DFT results

r²SCAN+rVV10 run on hydroxylated α-cristobalite SiO₂(101) (single silanols, 4.9 OH/nm²), gain peak (mostly the antisymmetric Si-O stretch of O bonded to two Si) in the infrared difference spectrum (after less before, reacting groups only, field normal to the surface, 20 cm-1 line width) of the step O-SiMe3* + SiH2(NEt2)2 → O-SiH2(NEt2)* + SiMe3(NEt2) (earlier: SiMe3(NMe2) binds at O-H and loses NMe2 as HNMe2), slab model with a cell area of 1.6 nm² (remark: such values missed their lab check in r2SCAN+rVV10; the product may have lower forms) finished: harmonic frequency = 1140 cm^-1